DFT results

amorphous HfO2 with 6.7 OH per nm², surface Hf atom (bonded to 6 O, and to O of the adsorbate; 3.2 Å below the adsorbate-free surface's top heavy atom) beside intact adsorbed SiMe3(OEt), coverage 0.84 per nm² / r²SCAN on r²SCAN+rVV10 geometries (remark: one small patch, and a learned potential made the glass) / Bader charge of Hf (ground state) 2.64 e / Bader charge of Hf (with the core hole, counting its charge) 2.79 e